Computed values

According to DFT (PBEsol), a neutral O vacancy in SrRuCoO6 in P312 (27-atom cell) (remark: doubtful) has a total magnetization of the cell of 2.999 μB and a maximum atom-resolved spin moment of 0.841 μB.
At the HSE06 hybrid DFT level, the neutral Te vacancy (V_Te) (4-fold site) in orthorhombic TiUCsTe₅ in Pmma (cell size N_atoms = 32) shows a total magnetization of the cell of 9.995 μB and a maximum atom-resolved spin moment of 2.232 μB.
At the DFT (PBEsol) level, Zn replacing Al (Zn_Al) in rhombohedral Al₂InSc₄N₇ in R3̄m (with 25% zinc) (remark: doubtful) shows a total magnetization of the cell of 0.294 μB and a maximum atom-resolved spin moment of 0.136 μB.
At the PBEsol+D3(BJ) level, Br substituting for Se (site 2 of 6) in Rb2Si2Se5 in C2/c (1 in 20) shows a total magnetization of the cell of 1 μB and a maximum atom-resolved spin moment of 0.204 μB.
At the r²SCAN+D3(BJ) level, Zn replacing In (Zn_In) in trigonal Ga₇InSe₆S₂ in P3m1 (1 of 4 replaced) (remark: doubtful: the moment doesn't fit the electron count, so bands are partly filled on this k-mesh) shows a total magnetization of the cell of 0.776 μB and a maximum atom-resolved spin moment of 0.076 μB.
According to AK13, Pb replacing In (Pb_In) (site 1 of 3) in rhombohedral In₇Te₁₀ in R32 (1 of 14 replaced) has a total magnetization of the cell of 1 μB and a maximum atom-resolved spin moment of 0.139 μB.
According to DD-RSH-CAM, the neutral Cs vacancy (V_Cs) in orthorhombic cesium tetrabromogallate in Pnma (cell size N_atoms = 24) (remark: doubtful: differences from other cells or methods may come from unequal k-meshes, smearings or other settings) has a total magnetization of the cell of 1 μB and a maximum atom-resolved spin moment of 0.205 μB.
According to r2SCAN meta-GGA, Fe substituting for Sn in Sn2TiO4 in P42/mbc (1 in 8) has a total magnetization of the cell of 4 μB and a maximum atom-resolved spin moment of 3.332 μB.
At the DFT (PBEsol) level, vanadium replacing Ni (site 2 of 2) in rhombohedral ScSbNi₂O₆ in R3 (1 of 8 replaced) shows a total magnetization of the cell of 0.995 μB.
According to r2SCAN meta-GGA, W replacing Cu (W_Cu) (site 1 of 2) in orthorhombic Cu₃BaO₄ in Cmmm (1 of 12 replaced) (remark: doubtful: the moment doesn't fit the electron count, so bands are partly filled on this k-mesh) has a total magnetization of the cell of 3.176 μB and a maximum atom-resolved spin moment of 0.528 μB.
According to rVV10, a neutral Ar interstitial in ZrVI6 in P-31m (24-atom cell) (remark: not the ground state) has a total magnetization of the cell of 9 μB and a maximum atom-resolved spin moment of 2.491 μB.
According to MS1, Sn replacing vanadium (Sn_V) in monoclinic magnesium metavanadate in C2/m (1 of 12 replaced) has a total magnetization of the cell of 1 μB and a maximum atom-resolved spin moment of 0.650 μB.